Simulation summary

MgO [Fm-3m, cubic], (V_{Mg} + V_{O}) complex, q = 0 | r2SCAN meta-GGA (remark: such values missed their lab check) | mean initial-state O 1s binding energy shift of 4 atoms at 2.5 Å from the defect centre, relative to the pristine crystal: -0.66 eV | initial-state O 1s BE shift vs. pristine bulk (one atom, 3.3 Å from defect center): -0.95 eV | initial-state O 1s BE shift vs. pristine bulk (one atom, 3.7 Å from defect center): 0.39 eV
reaction [Ti(OH)4(H2O)2] + H4SiO4 ⇌ [Ti(H3SiO4)(OH)3(H2O)2] + H2O in aqueous solution, ligand, in any protonation state: silicate | PBE0-D3(BJ)/SMD//B3LYP-D4 with no outer waters (remark: not checked against measurements, and ωB97M-V/SMD's mean absolute error on binding constants is 8.1 log units) | log10 equilibrium constant (25 °C): 4.2
non-crystalline In–Ga–Zn oxide with [In]:[Ga]:[Zn] = 1:1:2, In atom (bonded to 6 O; 3.53 Å from the defect) at an O vacancy holding one H (charge +1; as H on metal; the missing O was bonded to 2 Ga and 1 Zn; nearest metals Ga at 1.7 Å, Ga at 1.9 Å, Zn at 2.0 Å, In at 3.2 Å and Zn at 3.4 Å) | HSE06 on r2SCAN geometries (remark: such values missed their lab check, which had only other elements; a learned potential made the glass) | ¹¹⁵In nuclear quadrupole coupling constant (C_Q): 186 MHz
Rh [Fm-3m, cubic], [011]-oriented step edge on the (100) face, vicinal (5 -1 1), 6.7 Å terraces, step height 1 ML, no reconstruction, Rh site with CN = 8 for r_cut = 3.20 Å | GGA-PBEsol | outward relaxation perpendicular to the vicinal surface relative to the bulk-terminated position: -0.09 Å | mean bond strain with respect to the bulk crystal: -1.4 % | centroid of the occupied d-projected DOS with respect to EF: -2.44 eV
Ru(0001) surface with a monolayer of hydrogen adsorbed at fcc hollow sites, Ta atom (in C10H31N5Ta, which has no bond to the surface; bonded to 5 N) of reacted Ta(NMe2)5 (turned into C10H31N5Ta (with H from the slab, with no bond to the surface)), coverage 0.99 × 10¹⁴ cm⁻² | RPBE ΔSCF on r2SCAN+rVV10 geometries (remark: its lab check passed, but had no case like this; its calibration, in a metal, may not carry over; other products may be lower; the hole is probably overscreened in this small cell; a charge-transfer final state, so the main line may lie higher; less sure for a transition metal in a compound) | Ta 4f7/2 binding energy (referenced to the Fermi level, calibrated to one measured line): 24.81 eV
CH3CH(C)NC(CH3)NCH(CH)CH3* dissociation into CH3CH(C)NC(CH3)N* and CH3CHCH* on Co(0001) | rev-vdW-DF2 (remark: not checked against measurements) | ΔEr (each adsorbed species calculated separately): -0.44 eV
free-standing (101) slab of polar orthorhombic (Pca21) HfO2 with 8 cation layers, c-axis polarization, 3 H2O added to each side of the slab, in-plane cell area 36 Å² | r2SCAN+rVV10 (remark: the same calculation in HSE06 missed its lab check; it may have no barrier to the lower form; sensitive to the arrangement of H; only metastable; the k-mesh can miss a band edge) | ionization energy (IE) from the bulk VBM at the face with positive polarization charge: 4.43 eV | ionisation energy from the bulk band edge (polarisation's negative face): 7.52 eV
wurtzite BeO [P6_3mc, hexagonal], F_{i}, q = -1, defect density 1×10²⁰ cm⁻³, without phonon-carrier scattering, orientational average | HSE06 (partly with r2SCAN force constants) + T-matrix and Boltzmann transport (remark: the same calculation in r2SCAN missed its lab check on dopants that give free carriers; the defect's scattering is probably a little low) | lattice thermal conductivity at 300 K with defect scattering from force-constant changes only (defect mass neglected): 155 W/(m K)